DFT results

According to HSE06, interstitial Ta in monoclinic ZrO2 in P21/c (in the lowest form on its migration path) (remark: a rival form or path lies close; the supercell may bias an open shell's anisotropy; not checked against measurements) has a lowest eigenvalue of the elastic dipole tensor in charge state +2, with the Fermi level at the VBM (positive for lattice expansion) of 11.8 eV, an intermediate principal component of the defect elastic dipole in charge state +2, Fermi energy at the valence-band maximum, positive for a defect that expands the host of 23.7 eV and a most positive principal value of the elastic dipole tensor for charge state +2, Fermi level pinned at the VBM (positive for an expansive defect) of 24.4 eV.

At the PBEsol level, gold at the Σ3 (111)[1-10] symmetric tilt grain boundary in fcc copper (areal solute density 1/0.66 nm⁻²) (remark: the same calculation in r2SCAN missed its lab check) shows an E_seg at the most favorable segregation site, relative to a substitutional site in bulk Cu (negative if bound) of 0.00 eV.

At the TASK level, an N dangling bond (backed by three Ga) with added F near the interface of SiO2 on the polar faces of GaN (1.1 Å into the GaN from interface 2, the N face, (000-1), of GaN against SiO2) (remark: one site in one model; a metastable level in HSE06; a lower structure may be missing; the carrier is trapped on other atoms nearby; the same calculation in HSE06 missed its lab check) shows an ε(+1/0) − E_VBM, GaN of 0.09 eV.

According to r2SCAN+rVV10, the reaction N-H* + N-InMe2* → (N)2InMe* + CH4 (later ligand exchange; following N-H* + InMe3 → N-InMe2* + CH4; the grafted In is bonded to one N and two NH2 of the surface) on β-Si3N4(0001) surface with 6.0 NH2/nm² and 6.0 NH/nm² (A_cell = 1.50 nm²) has a zero-point correction to the activation barrier of -0.14 eV and a zero-point contribution to the reaction energy, products at infinite separation of -0.09 eV.